DFT results

With LDA, we obtain for ordered Si0.25Ge0.75Cl2 in #6 a directionally averaged hole effective mass (harmonic mean) of 0.548 mₑ, an ω_max(Γ) of the simulation cell of 596.4 1/cm and a SiCl2–GeCl2 mixing energy (Pnma endmembers as reference) of 1.338 meV per atom. Calculations on Sc3Rb2CuO6 in C2/m with PBEsol (remark: doubtful: it relaxed to a cell whose proportions differ from the given one's by over 8%) yield a directionally averaged hole effective mass (harmonic mean) of 2.376 mₑ, an ω_max(Γ) of the simulation cell of 579.1 1/cm, a median optical transition energy of 7.139 eV and a ScCuO2–ScRbO2 mixing energy (R-3m endmembers as reference) of 134.3 meV per atom. Calculations on scandium silver hafnium sulfide (ScAgHfS4) in #74 with r2SCAN yield a directionally averaged hole effective mass (harmonic mean) of 0.412 mₑ. Calculations on ordered Sn0.25Ge0.125Si0.625 in #35 with r2SCAN yield a directionally averaged hole effective mass (harmonic mean) of 0.159 mₑ. Calculations on gold niobium fluoride (AuNbF6) in #225 with LDA (remark: doubtful) yield a directionally averaged hole effective mass (harmonic mean) of 1.532 mₑ. With vdW-DF-cx, we obtain for MgZnCdSe2Te in P1 (remark: doubtful) a directionally averaged hole effective mass (harmonic mean) of 0.297 mₑ. With HSE06, we obtain for As2BiO8Sc in #30 a directionally averaged hole effective mass (harmonic mean) of 0.865 mₑ and a BiAsO4–ScAsO4 mixing energy (Pbcn endmembers as reference) of 27.31 meV per atom. With r²SCAN+rVV10, we obtain for I2O2Pb2Sr in #12 a directionally averaged hole effective mass (harmonic mean) of 1.931 mₑ. Calculations on ordered K0.25Rb0.75ClF in #38 with r2SCAN (remark: doubtful) yield a directionally averaged hole effective mass (harmonic mean) of 3.521 mₑ. Calculations on ZrSnC2 in P3m1 with PBEsol (remark: doubtful) yield a directionally averaged hole effective mass (harmonic mean) of 1.480 mₑ. Calculations on ordered Mg0.8Zn0.2O in #166 with mBJ yield a directionally averaged hole effective mass (harmonic mean) of 2.291 mₑ. With r²SCAN+SOC, we obtain for ordered Cs0.5Rb0.5CaAs in #99 a directionally averaged hole effective mass (harmonic mean) of 1.003 mₑ. With r2SCAN, we obtain for Ba2CI2N2 in #12 a directionally averaged hole effective mass (harmonic mean) of 1.305 mₑ. Calculations on AlB4P4Sb in I-4 with r2SCAN yield a directionally averaged hole effective mass (harmonic mean) of 0.360 mₑ. Calculations on GaOPSr in #156 with TM yield a directionally averaged hole effective mass (harmonic mean) of 0.270 mₑ. Calculations on AsCaClSr in #160 with r2SCAN yield a directionally averaged hole effective mass (harmonic mean) of 0.694 mₑ. With TASK, we obtain for AgAuSrSnCl6 in R3 (remark: doubtful) a directionally averaged hole effective mass (harmonic mean) of 2.743 mₑ. Calculations on calcium scandium gallium oxide (Ca4ScGa5O13) in #82 with r2SCAN (remark: doubtful) yield a directionally averaged hole effective mass (harmonic mean) of 6.485 mₑ. Calculations on BaHfN2 in I-42d with PBEsol yield a directionally averaged hole effective mass (harmonic mean) of 0.809 mₑ, a shear modulus (VRH average) of 30.72 GPa, an isotropic Young's modulus in the Voigt–Reuss–Hill (VRH) scheme of 82.71 GPa, an elastic stiffness coefficient c11 of 186.5 GPa and an elastic stiffness coefficient c12 of 67.10 GPa. With TASK, we obtain for BiS2Sb3Te4 in #160 a directionally averaged hole effective mass (harmonic mean) of 0.240 mₑ. Calculations on AsCuSSi in #160 with TASK yield a directionally averaged hole effective mass (harmonic mean) of 0.472 mₑ. With MVS, we obtain for AsKP2Zn4 in #123 a directionally averaged hole effective mass (harmonic mean) of 0.628 mₑ. Calculations on ordered Cs0.25Rb0.25Li0.5Br0.75Cl0.25 in #38 with r2SCAN (remark: doubtful) yield a directionally averaged hole effective mass (harmonic mean) of 1.827 mₑ. Calculations on Li2NaSSe3Ta in #8 with PBEsol (remark: doubtful) yield a directionally averaged hole effective mass (harmonic mean) of 2.234 mₑ. Calculations on tantalum tungsten oxide (Ta2W2O11) in #166 with PBEsol (remark: doubtful) yield a directionally averaged hole effective mass (harmonic mean) of 2.494 mₑ. With PBEsol, we obtain for Ba2BrClMgS2 in #107 a directionally averaged hole effective mass (harmonic mean) of 0.803 mₑ, a shear modulus (VRH average) of 17.59 GPa, an isotropic Young's modulus in the Voigt–Reuss–Hill (VRH) scheme of 46.08 GPa, an ω_max(Γ) of the simulation cell of 379.4 1/cm, a Ba2MgS2Br2–Ba2MgS2Cl2 mixing energy (I4/mmm endmembers as reference) of 1.468 meV per atom and a Voigt-Reuss-Hill Poisson ratio ν_VRH of 0.309. Calculations on thallium calcium rhodium iodide (TlCaRhI6) in #149 with r²SCAN-L (remark: doubtful) yield a directionally averaged hole effective mass (harmonic mean) of 2.709 mₑ. Calculations on Cd2HgSSe2 in #36 with TASK yield a directionally averaged hole effective mass (harmonic mean) of 0.359 mₑ. With WC, we obtain for HgMg2SSe2 in #156 a directionally averaged hole effective mass (harmonic mean) of 0.214 mₑ. With BEEF-vdW, we obtain for Na3AuO in Pm-3m a directionally averaged hole effective mass (harmonic mean) of 0.718 mₑ, a shear modulus (VRH average) of 20.18 GPa, an isotropic Young's modulus in the Voigt–Reuss–Hill (VRH) scheme of 49.90 GPa, an elastic stiffness coefficient c11 of 60.46 GPa and an elastic stiffness coefficient c12 of 17.07 GPa. With r2SCAN, we obtain for copper scandium aluminum sulfide (Cu2ScAlS4) in #121 (remark: doubtful) a directionally averaged hole effective mass (harmonic mean) of 1.444 mₑ. Calculations on scandium indium cadmium selenide (ScInCdSe3) in #63 with PBEsol (remark: doubtful) yield a directionally averaged hole effective mass (harmonic mean) of 0.425 mₑ.